First-principles data

* ordered Al0.5Ga0.5Sb [P-4m2]: PBE+D4 bulk modulus 54 GPa